Calculated properties

BaAmCl6 in R-3; r²SCAN+rVV10; magnetisation: 0.23 T